DFT results

Compound & Symmetry & Case & Functional & Remark & Result \\
\hline
tetragonal lithium calcium germanate & I-42m, No. 121 & - & r²SCAN & - & density 3.65 g/cm³; energy above competing phases -15 meV/atom; cohesive energy 4.99 eV/atom \\
cubic Ba2RuH6 & Fm-3m, No. 225 & - & HSE & - & computed band gap 3.21 eV \\
orthorhombic KSb (101) surface & P212121, No. 19 & against: water & band alignment (HSE06, as a correction to r2SCAN+rVV10) & - & margin for making hydrogen at pH 7 by HSE06 2.38 eV; margin for making oxygen at pH 7 by HSE06 -2.43 eV; limiting margin for splitting neutral water by HSE06 -2.43 eV \\
BaHg2I2 & P-3m1 & - & r2SCAN+rVV10 & - & volume 45.4 Å³/atom \\
hexagonal Zr5Ga3 & P63/mcm, No. 193 & - & r2SCAN, for the best-conducting or the mean polarisation & above a zero of ε1 at 0.53 eV that is too damped to count & energy of the lowest plasmon for the best-conducting or the mean polarisation 16.20 eV \\
tetragonal Li2CaMg2Tl5 & P4/mmm, No. 123 & - & GGA-PBEsol & - & magnetic moment 0.00 μB/atom \\
orthorhombic AcTaO4 & Cmc21, No. 36 & - & r²SCAN & - & electronic permittivity 4.53; lowest optical vibration at Γ 36 cm⁻¹; highest vibration at Γ, with the longitudinal shift 824 cm⁻¹; mean frequency of the polar vibrations 84 cm⁻¹ \\
TiRh3 & Pm-3m & - & r²SCAN & - & magnetic moment 0.00 μB/atom \\
CaTiSiO5 & C2/c & - & the Bethe-Salpeter equation (on r2SCAN's bands) & - & binding energy of the lowest singlet exciton by the Bethe-Salpeter equation 1.160 eV; height of the first bright exciton above the lowest singlet 0.000 meV; separation of the lowest singlet from the first that isn't dark 0.000 meV; total oscillator strength of the first bright exciton 1.84 per nm³; best-polarised oscillator strength of the first bright exciton 5.5 per nm³; height of the lowest singlet exciton above the lowest triplet 173.8 meV \\
TiMnFeCo & F-43m & - & r²SCAN & - & lead of parallel spins over the best other order 43 meV per magnetic atom \\
tetragonal NaTbTl4Pb2 & I4/mmm, No. 139 & - & GGA-PBEsol & 4f moments left out & magnetic moment 0.00 μB/atom \\
orthorhombic NaZrO(BO3) & Pnma, No. 62 & - & HSE & - & computed least direct gap 5.55 eV \\
monoclinic YAlSe3 & Pm, No. 6 & - & r²SCAN & - & electronic permittivity by r2SCAN 5.51 \\
orthorhombic RhOsO4 & Cmmm, No. 65 & - & r²SCAN & - & formation energy -1.11 eV/atom \\
tetragonal LuSe3 & P4/nmm, No. 129 & - & r2SCAN+rVV10 & - & magnetic moment 0.00 μB/atom \\
monoclinic Mg11Cu8Sn5Sb6 & C2, No. 5 & wavelength: 555, thickness: 10 & r2SCAN, for the best-conducting or the mean polarisation & above a zero of ε1 at 1.78 eV that is too damped to count & energy of the lowest plasmon for the best-conducting or the mean polarisation 15.12 eV \\